{"compound": "Hacac adsorbed on Mo(321)", "system": "Hacac: acetylacetone (enol)", "method": "detailed balance with unit sticking on r²SCAN+rVV10//rev-vdW-DF2", "remark": "the same calculation in rev-vdW-DF2 missed its lab check on binding energies", "lg(k_des/s⁻¹) at T = 200 °C": -16.2, "lg(k_des/s⁻¹) at T = 300 °C": -10.1, "lg(k_des/s⁻¹) at T = 400 °C": -5.9}